First-principles data

## Si2CN4 (silicon carbodiimide nitride) (Aea2), N-site S, substitutional site 8b, coordination number 1 with C ligands, mean bond length at the site 1.21 Å
r2SCAN meta-GGA results
distance from the S atom to its nearest neighbour, C (charge -1): 1.81 Å
displacement of the S atom from the lattice site (charge -1): 0.43 Å